{"formula": "gas-phase dissociative ionization e⁻ + Hf(tBu)Cl3 → HfCl3 + tBu⁺ + 2 e⁻", "xc": "r2SCAN-D4//ωB97X-D3(BJ)", "remark": "not checked against measurements", "minimum energy thermochemically required for the reaction at 0 K [eV]": 9.51}